First-principles data

## orthorhombic BaY₂S₄ [Pnma, orthorhombic]
r2SCAN results
r2SCAN gap without SOC: 2.13 eV